{"compound": "Zr2Ni3Si4", "space_group": "Cmce", "method": "r2SCAN meta-GGA", "V/N [Å^3/atom]": 13.5}
{"compound": "Zr3ON", "space_group": "R3c", "system": "no spin", "method": "r2SCAN meta-GGA", "V/N [Å^3/atom]": 14.4}
{"compound": "Bi16Zr7SiO40", "space_group": "Cm", "method": "r2SCAN meta-GGA", "V/N [Å^3/atom]": 13.2}
{"compound": "Sr2La8TiSi5O26", "space_group": "P1", "method": "r2SCAN meta-GGA", "V/N [Å^3/atom]": 14.3}